crystal & space group & measured & functional & elastic shear modulus [GPa] & elastic modulus (E) [GPa] & Poisson's ratio & volumetric mass density [g/cm3] & B [GPa] & universal anisotropic index \\
\hline
monoclinic C$_7$H$_8$O & P2$_1$ & - & r2SCAN+rVV10 & 6.0 & 15.2 & 0.27 & 1.27 & 10.5 & 2.1 \\
tetragonal BaRu$_2$Ge$_2$B & P4/mmm & - & DFT-r2SCAN & 68.9 & 167 & 0.21 & 7.41 & 78.8 & 1.4 \\
triclinic KHSeO$_3$ & P$\bar{1}$ & - & DFT-r2SCAN & 15.0 & 37.3 & 0.24 & 3.25 & 23.8 & 0.41 \\
monoclinic LiFeF$_4$ (lithium iron fluoride) & C2/c & - & r2SCAN+U & 25.5 & 62.8 & 0.23 & 2.85 & 36.9 & 2.4 \\
trigonal AuPd₂Te₆ & P3̄1m, trigonal & - & r2SCAN+rVV10 & 27.0 & 71.2 & 0.32 & 8.72 & 64.2 & 2.1 \\
rhombohedral SrNi$_3$(CO$_3$)$_4$ & R32 & - & r2SCAN+U & 41.2 & 111 & 0.35 & 4.07 & 116 & 1.7 \\
orthorhombic La$_2$Au$_5$Al$_8$Si$_2$ (lanthanum gold aluminum silicide) & Cmmm & - & DFT-r2SCAN & 50.2 & 131 & 0.30 & 7.69 & 109 & 0.14 \\
rhombohedral Sc-Fe-Ga compound Sc$_2$Fe$_3$Ga & R$\bar{3}$m & - & DFT-r2SCAN & 70.6 & 174 & 0.23 & 5.96 & 108 & 0.12 \\
hexagonal Th-Hg compound ThHg$_3$ & P6$_3$/mmc & ThHg3 (Ni3Sn type, P63/mmc): density = 14.39 g/cm³ (calculated from X-ray lattice parameters) & DFT-r2SCAN & 20.8 & 57.6 & 0.38 & 13.9 & 81.5 & 0.25 \\
monoclinic Ba-Sr-Ag compound BaSr$_3$Ag$_4$ & Pm & - & DFT-r2SCAN & 14.0 & 36.0 & 0.29 & 5.27 & 28.3 & 0.27 \\
tetragonal Hf-Mn-Cu compound Hf$_4$MnCu & P4/mmm & - & DFT-r2SCAN & 58.1 & 148 & 0.27 & 12 & 108 & 0.51 \\
cubic Sc$_3$SbTe$_3$ & I4$_1$32 & - & r2SCAN+rVV10 & 31.7 & 78.3 & 0.23 & 5.34 & 49.2 & 0.55 \\
tetragonal Mg-Pt-Al compound MgPt$_6$Al & P4/mmm & - & DFT-r2SCAN & 91.5 & 242 & 0.32 & 17 & 226 & 0.50 \\
monoclinic La-Ni-Pd compound La$_5$Ni$_2$Pd$_5$ & C2/m & - & DFT-r2SCAN & 15.4 & 43.4 & 0.41 & 8.10 & 77.0 & 1.1 \\
Cr12P7 & P-6 & - & DFT-r2SCAN & 95.1 & 217 & 0.14 & 5.77 & 99.8 & 0.10 \\
monoclinic Cu$_2$Ge(PO$_4$)$_2$(OH)$_2$·4H$_2$O & P2$_1$/c & - & DFT-r2SCAN & 28.1 & 67.4 & 0.20 & 3.09 & 33.5 & 1.5 \\
monoclinic Pb$_3$ZrTi$_2$O$_9$ (lead zirconium titanium oxide) & Cm & - & DFT-r2SCAN & 38.7 & 101 & 0.30 & 7.83 & 58.8 & 7.1 \\
Sm2Ti2O5S2 & I4/mmm & - & DFT-r2SCAN & 65.7 & 171 & 0.30 & 5.33 & 138 & 0.73 \\
Co4Ga3Sn & R-3m & - & DFT-r2SCAN & 73.9 & 193 & 0.31 & 9.29 & 164 & 0.30 \\
triclinic C$_2$H$_{10}$N$_2$Nd$_2$O$_{16}$S$_4$ & P$\bar{1}$ & - & r2SCAN+rVV10 & 21.6 & 56.4 & 0.30 & 3.31 & 45.9 & 1.3 \\
rhombohedral Sc$_8$CTe$_3$S$_3$ & R$\bar{3}$m & - & DFT-r2SCAN & 49.7 & 122 & 0.22 & 4.33 & 73.2 & 0.29 \\
orthorhombic La-Pt-Cu compound La$_2$PtCu & Pmc2$_1$ & - & DFT-r2SCAN & 16.1 & 44.9 & 0.39 & 8.86 & 70.4 & 0.24 \\
tetragonal Ti-Co-Ga compound TiCo$_6$Ga & P4/mmm & - & DFT-r2SCAN & 72.1 & 191 & 0.33 & 8.46 & 184 & 3.8 \\
orthorhombic Tb-Ir-Ga compound Tb$_3$Ir$_3$Ga$_8$ & Immm & - & DFT-r2SCAN & 61.9 & 157 & 0.26 & 10.7 & 110 & 0.18 \\